We ran transition-state theory on r²SCAN+rVV10 on bis(ethylcyclopentadienyl)ruthenium adsorbed on a full inhibitor layer of diethyl sulfide (bound by Et2S → C2H5S* + C2H5*; 2.2 per nm²) on bare TiN(100) (1.78 nm² cell) (remark: not checked against measurements; with estimated vibrations) and found that its Arrhenius activation energy for molecular desorption (250 °C) is 0.71 eV, its log10 of the pre-exponential for desorption of the adsorbed molecule without reaction, in s⁻¹, at 250 °C is 18.2, its log10 of the rate constant for non-dissociative desorption in s⁻¹ at 150 °C is 9.7, its log10 of the rate constant for non-dissociative desorption in s⁻¹ at 250 °C is 11.4 and its log10 of the rate constant for non-dissociative desorption in s⁻¹ at 350 °C is 12.5.